At the PBE0@PBE level, a 2D sheet of ZnGeI₆ shows a calculated band gap of 1.78 eV.
At the Tersoff (force field) level, ordered Si₀.₅Ge₀.₅ (Pm, monoclinic) (-3% axial strain along [001] at fixed cross-section) shows an energy relative to the unstrained cell of 10.40 meV/atom and a uniaxial stress, positive in tension of -5.294 GPa.
At the GFN1-xTB (tight binding) level, wurtzite AlP shows an elastic constant C44 of 30.81 GPa, a Poisson's ratio (Hill average) of 0.272, a Vickers hardness (empirical estimate) of 5.593 GPa, a longitudinal speed of sound in a polycrystal of 7.265 km/s, a transverse speed of sound in a polycrystal of 4.069 km/s and an elastic Debye temperature of 484.8 K. When AlP (F-43m) is measured, the Debye temperature is 687 K (300 K). When AlP (zincblende, F-43m) is measured, the Knoop hardness is 500 kgf/mm², or 4.9 GPa (300 K).
At the rev-vdW-DF2 level, WNb3S7Se (P3m1) (at 3 GPa) (remark: doubtful) shows a density of states within about 0.4 eV of the Fermi level of 0.532 states/eV per atom.
At the MACE-MPA-0 (machine-learned potential) level, ordered Hf₀.₂₅Ti₀.₇₅Si (Pm, monoclinic) (ε_biax = +1% in the (001) plane) shows an energy relative to the unstrained cell of 2.337 meV/atom and a mean in-plane stress, positive in tension of 2.425 GPa.
At the PBE level, Ga₃Al₃N₅As (Cm, monoclinic) (ε_biax = +2% in the (010) plane) (remark: doubtful) shows a density of states within about 0.4 eV of the Fermi level of 0.061 states/eV per atom.
At the PBE level, ordered AlAs₀.₅Sb₀.₅ (P-4m2, tetragonal) (-1% strain applied along the [110] axis) shows an energy relative to the unstrained cell of 0.534 meV/atom and a uniaxial stress, positive in tension of -0.630 GPa.
According to GW (G0W0 from PBEsol), BaCdMgTeO₆ (F-43m, cubic) has a calculated smallest direct gap of 1.279 eV.
According to PBE, Ge₃Sb₄ (P6₃/m, hexagonal) has a volume of 34.6 Å³/atom.
According to r²SCAN, a 2D sheet of ordered In₀.₅Ga₀.₅S₀.₅Se₀.₅ (biaxial strain ε_∥ = -0.5%) has a mean electron effective mass of 0.24 m_e.
At the PBE level, TiN (ε_biax = +0.75% in the (001) plane) shows a density of states within about 0.2 eV of the Fermi level of 0.433 states/eV per atom, a mean Fermi velocity of 6.895 10⁵ m/s, an energy relative to the unstrained cell of 1.932 meV/atom and a mean in-plane stress, positive in tension of 4.578 GPa.
At the optB88-vdW level, Mn3Co3Ni2N2 (P4mm) (remark: doubtful: it includes the strain energy of another functional's geometry) shows a formation energy of -0.10 eV/atom.
At the PBE level, La₂O₃ (P-3m1, trigonal) (at the lattice parameters of Nd₂O₃) shows a calculated band gap of 3.72 eV. When unstrained La2O3 (P-3m1) is measured, the band gap is 5.7 eV.
According to PBEsol+D3, ordered Ga₀.₇₅Al₀.₂₅N (Pm, monoclinic) (at a pressure of 5 GPa) has a mean electron effective mass of 0.22 m_e.
At the PET-MAD-S 1.6+D3(BJ) (machine-learned potential) level, ordered Ba₀.₂₅Sr₀.₇₅F₂ (R-3m, rhombohedral) (ε_biax = +1% in the (0001) plane) shows a volume of 17.1 Å³/atom.
According to r²SCAN, Ag₃CuCl₄ (R-3m, rhombohedral) (remark: doubtful) has a hole mass (harmonic mean over directions) of 2.025 m_e.
At the WC level, 2H-SiC (hexagonal wurtzite as starting point) shows an elastic constant C33 of 544.6 GPa and an elastic constant C44 of 154.0 GPa.
According to r²SCAN, HfWTi₂O₈ (Imm2, orthorhombic) (-1.6% strain applied along the [010] axis) has a volume of 11.1 Å³/atom.
According to CHGNet 0.3.0 (machine-learned potential), WMo2 (Fmmm) (+1% biaxial strain in the (100) plane) has a volume of 16.1 Å³/atom.
At the PBE level, delta-MoN (P63mc) (+0.5% uniaxial strain along [0001]) shows a density of states within about 0.4 eV of the Fermi level of 0.413 states/eV per atom, an energy relative to the unstrained cell of 0.402 meV/atom and a uniaxial stress, positive in tension of 3.008 GPa.
At the PBEsol level, a 2D sheet of C (-2% in-plane uniaxial strain perpendicular to the shortest lattice vector) shows a lowest optical phonon at the zone centre (negative if imaginary) of 872.5 cm⁻¹.
At the PBE level, InCu₃O₂ (P2, monoclinic) shows a shortest distance from O to its first shell of neighbours of 1.842 Å and a longest distance from O to its first shell of neighbours of 1.889 Å.
According to r²SCAN, ZnSiN₂ (R3m, rhombohedral) (ε_biax = -2.4% in the (0001) plane) has an energy relative to the unstrained cell of 17.48 meV/atom and a mean in-plane stress, positive in tension of -11.20 GPa.
According to PBE, V3InN4 (Pm-3m) (remark: not the ground state; without LO-TO splitting) has a highest zone-center phonon frequency of 643 cm-1.